Computed values

According to r2SCAN meta-GGA, La2YAlO6 (R-3) has an a-axis lattice constant of 5.755 Å, a unit cell dimension c of 13.64 Å, a calculated density of 6.236 g cm⁻³ and a nearest-neighbor distance averaged over all atoms of 2.050 Å. At the DFT (PBEsol) level, NbRuPt2 (P4/mmm) shows a computed bandgap energy of 0.00 eV. At the DFT-LDA level, Ni₂Ga₂Sn (P3̄m1) (-1.5% (0001) biaxial strain) shows a volume per atom of 14.3 A^3/atom. At the PET-OMat-S (machine-learned potential) level, GeSi₈C (R3m) shows a Voigt–Reuss–Hill shear modulus of 56.79 GPa, a polycrystalline Young's modulus (Hill) of 140.8 GPa, an elastic modulus C11 of 158.6 GPa, an elastic modulus C12 of 51.53 GPa, an elastic modulus C13 of 46.42 GPa and an elastic modulus C33 of 209.2 GPa. At the MN12-SX level, Si₄C₃Ge (I4̄2m) (uniaxial strain ∥ [110]: +1%, transverse dimensions constant) shows a computed bandgap energy of 0.91 eV. At the MACE-MPA-0 (machine-learned potential) level, Sc₈Se₇S₅ (C2) shows a volume per atom of 23.2 A^3/atom. At the optPBE-vdW level, Sc₄Zn₃Mg (R3̄m) shows a volume per atom of 19.8 A^3/atom. According to HSE06 hybrid DFT, RhSi2 (Fm-3m) has a formation enthalpy of -0.61 eV per atom. According to SOGGA, In₄S₄TeSe (Imm2) has a relative permittivity εr (electronic contribution, averaged over directions) of 5.446 and an orientationally averaged refractive index in the long-wavelength limit of 2.334. At the DFT-LDA level, Cs₂NaAlBrF₅ (I4mm) shows a volume per atom of 18.8 A^3/atom. At the DFT (PBEsol) level, K₃NaCl₄ (Cmmm) shows a volume per atom of 28.3 A^3/atom. At the rev-vdW-DF2 level, Al2SSe2 (I41md) (remark: doubtful: two programs disagree under rev-vdW-DF2) shows an aggregate compressional wave velocity VP of 3.793 km s⁻¹, a transverse sound velocity vt of the polycrystalline aggregate of 1.924 km s⁻¹ and an elastic-constant Debye temperature TD of 214.0 K.